Computed values

formula	system	theory	remark	Fermi-level-independent charge state in the band gap of amorphous In3GaZn2O8 [e]
Ga on Al's site near the interface of amorphous Al2O3 on amorphous In3GaZn2O8	1.7 Å into the amorphous Al2O3 from interface 1, at a site bonded to 4 O	HISS	one site in one model; shallow levels aren't counted	0.00
gallium on the hafnium site near the interface of a-HfO2 on a-In3GaZn2O8	5.8 Å into the amorphous HfO2 from interface 1, at a site bonded to 6 O	TASK	one site in one model; shallow levels aren't counted	-1